DD-RSH-CAM run on anti-K2NiF4-type Ca₄Sb₂O finished: calculated band gap = 1.63 eV
PBEsol+DMFT run on Ti₂SSeTe₂ (P3m1) finished: calculated band gap = 0.00 eV
r2SCAN meta-GGA run on LaLuP2 (R-3m) finished: calculated band gap = 0.00 eV
r2SCAN+D3(BJ) run on TiSe₂Br₂ (C2/m), at the lattice parameters of ZrSe₂Br₂ finished: calculated band gap = 0.93 eV
M05-2X run on TaGaSeCl₄ (C2), uniaxially strained by -3% along [100] finished: calculated band gap = 4.74 eV
DD-r2SCANH run on RbCaSbI₆ (P312) finished: calculated band gap = 4.15 eV
HISS run on NaCuZnSnSe₄ (I4̄) finished: calculated band gap = 1.86 eV
SCAN run on BaTaNO₂ (P4mm) finished: calculated band gap = 1.85 eV; vs experimental value: BaTaNO2 (perovskite, Pm-3m): optical gap = 1.9 eV (powder, from absorption onset wavelength, diffuse reflectance)
r2SCAN-L run on Y4AgAl3 (I4/mmm) finished: calculated band gap = 0.00 eV
r2SCAN meta-GGA run on zinc-blende ScN finished: calculated band gap = 2.83 eV; vs experimental value: ScN (Fm-3m): band gap = 0.9 eV
HSE06 hybrid DFT run on In4AlAs5 (I-4m2), on the lattice of In4AlP5 finished: calculated band gap = 1.46 eV
HSE06 hybrid DFT run on Ag₂IrNiCu₂Al₂ (P4̄m2) finished: calculated band gap = 0.00 eV
HLE16 run on zinc-blende MgSe finished: calculated band gap = 4.00 eV; vs experimental value: band gap = 4.05 eV (zinc blende, 300 K)
r2SCAN meta-GGA run on BeCd₄STe₄ (Imm2) finished: calculated band gap = 1.10 eV
HISS run on Li₂InAlSe₄ (I4̄) finished: calculated band gap = 3.71 eV
BEEF-vdW run on Mo₂IrSi₃ (P4/mmm), +3% biaxial strain parallel to (110) finished: calculated band gap = 0.00 eV
DFT (PBEsol) run on FrGaO₂ (I4̄2d) finished: calculated band gap = 2.80 eV
HSE06 hybrid DFT run on LaNiCuSi (P6̄m2) finished: calculated band gap = 0.00 eV
HSE06 hybrid DFT run on Sr2PbO4-type Cd₂SnO₄, +1.2% [001]/[010] shear strain finished: calculated band gap = 2.09 eV
DFT-LDA run on Cr₂Mn₃Al (P4/mmm), (001) in-plane biaxial strain of +3%, no out-of-plane cell relaxation finished: calculated band gap = 0.00 eV
DD-r2SCANH run on K₂TiH₆ (P6̄2m), at the lattice parameters of K₂HfH₆ finished: calculated band gap = 4.67 eV
MGGAC run on Ti₄AgInN₂ (P6̄m2) finished: calculated band gap = 0.00 eV
DD-RSH-CAM run on MoN2 (P63/mmc), at 5 GPa finished: calculated band gap = 1.46 eV
B1WC run on NaPtPS4 (I4/mcm) finished: calculated band gap = 2.57 eV